First-principles data

According to r²SCAN, La4IrSn in P2_1/m has a plasma frequency of 1.56 eV, a rms Fermi velocity of 2.13 ×10⁵ m/s, a resistivity times mean free path of 46.6 ×10⁻¹⁶ Ω m², a lowest plasma frequency of 1.45 eV, a highest plasma frequency of 1.76 eV and a resistivity times mean free path along best axis of 38.2 ×10⁻¹⁶ Ω m².
At the r²SCAN level, NiZr2S4 in Fd-3m shows a mean Bader charge (Ni) of 0.53 e, a mean Bader charge (Zr) of 2.05 e and a mean Bader charge (S) of -1.16 e.